Ni$_2$VGa (space group No. 139) by DFT (r2SCAN) -> occupation n_3d per Ni atom 8.9, Ni 3d-band center vs. E$_F$ (occupied states) -2.30 eV, occupation n_3d per V atom 3.9, V 3d-band center vs. E$_F$ (occupied states) -2.31 eV, occupation n_4s per Ga atom 1.2, Ga 4s-band center vs. E$_F$ (occupied states) -7.92 eV
RbIn$_4$ (space group No. 139) by DFT (r2SCAN) (remark: metallic, and in good metals electrons carry most of the heat) -> κ$_e$ (Wiedemann–Franz, 300 K) 32 W/(m·K), Pugh ratio (K/G) 2.08, longitudinal elastic wave velocity (v$_l$) 2.94 km s⁻¹, transverse sound velocity 1.59 km s⁻¹, average speed of sound 1.78 km s⁻¹, characteristic Debye temperature Θ 168 K, κ$_{min}$ 0.35 W/(m·K)
Pt$_3$AuBe$_2$ (space group No. 123) by DFT (r2SCAN) -> abs. cross section per particle volume (small sphere in water, 400–700 nm) 18 μm²/μm³, abs. cross section per particle volume (small sphere in water, 700–1350 nm) 4.6 μm²/μm³
C$_{14}$H$_{10}$O$_2$N$_2$Cl$_2$ (space group No. 2) by r²SCAN+rVV10 -> occupation n_2p per C atom 2.7, VBM-referenced center of mass of the occupied C 2p partial DOS -5.00 eV, occupation n_1s per H atom 0.7, VBM-referenced center of mass of the occupied H 1s partial DOS -6.29 eV, occupation n_2p per O atom 4.7, VBM-referenced center of mass of the occupied O 2p partial DOS -3.35 eV
Ba$_2$Zn$_3$ (space group No. 63) by DFT (r2SCAN) -> bare Drude plasma energy 3.10 eV, lowest principal unscreened plasma frequency 2.37 eV, lowest plasmon frequency 9.02 eV, −ε$_1$/ε$_2$ at 633 nm 1.4, solar absorptance at zero transmittance 34 %, T$_{vis}$ of a 10 nm film 52 %
SrNb$_2$O$_4$ (space group No. 57) by DFT (r2SCAN) -> ⟨q$_{Bader}$⟩(Sr) 1.61 e, ⟨q$_{Bader}$⟩(Nb) 1.81 e, ⟨q$_{Bader}$⟩(O) -1.31 e
KAgZnSe$_2$ (space group No. 67) by r²SCAN+rVV10 shifted to the HSE06 gap -> refractive index extrapolated to infinite wavelength 2.33, optical permittivity ε$_{opt}$ 5.45, index of refraction at 589 nm 2.49, Δn (long-wavelength limit) 0.082, Δn(589 nm) 0.100, direct absorption edge (α = 1 μm⁻¹) 3.00 eV
Pd5Au6 (space group Cmmm) by DFT (r2SCAN) -> imaginary part of the interband dielectric function at 3 eV 10, imaginary part of the interband dielectric function at 5 eV 4.9